- orthorhombic CaAl4As4S in Pmm2, no. 25: r2SCAN magnetization M 0.00 μB per atom
- triclinic ordered TiGe0.25Si1.75 in P-1, no. 2: r2SCAN modulus of elasticity in shear 110 GPa, tensile modulus 259 GPa
- monoclinic GeTaSe4 in P21, no. 4: r2SCAN+rVV10 heat of formation -0.55 eV/atom
- orthorhombic CoBeSi in Cmcm, no. 63, spin polarization neglected: r2SCAN theoretical energy gap 0.00 eV
- orthorhombic CuV8O20 in Amm2, no. 38: r2SCAN B0 52 GPa
- tetragonal Mn(NH2)2 in I-42d, no. 122: r2SCAN+rVV10 mass density 2.22 g/cm^3, decomposition energy (negative if stable) 63 meV per atom, energy of cohesion 3.57 eV/atom
- trigonal LiMnRhO4 in P3121, no. 152: r2SCAN+U mass density 5.28 g/cm^3, decomposition energy (negative if stable) 5 meV per atom
- tetragonal LaCoSi in P4/nmm, no. 129: r2SCAN maximum local moment m_max 0.84 Bohr magnetons, net magnetization 0.00 T, absolute spin polarisation at the Fermi level 0.00 %, energy by which FM order is favored over the best competing order -4 meV per magnetic atom
- FePO4 in C2221, (110) surface: r2SCAN+U surface formation energy 0.61 J m⁻²
- monoclinic Be2TiO4 in C2/c, no. 15: r2SCAN B0 211 GPa
- monoclinic RbBC8 in Pm, no. 6: r2SCAN+rVV10 mass density 2.31 g/cm^3, decomposition energy (negative if stable) 4 meV per atom, energy of cohesion 6.98 eV/atom
- trigonal Nd2NiHfAs2F4 in P3m1, no. 156: HSE06 heat of formation -2.80 eV/atom
- tetragonal CuZn2O3 in P42/mmc, no. 131: r2SCAN volume per atom 11.5 A^3/atom
- orthorhombic Ba3Nb16O23 in Cmmm, no. 65, (010) slab: r2SCAN E_vac − EF 2.45 eV
- monoclinic Mg3(BO3)(CO3)(OH) in Cm, no. 8: HSE06 magnetization M 0.00 μB per atom
- rhombohedral Cs4CdSbAs in R3m, no. 160: r2SCAN heat of formation -0.57 eV/atom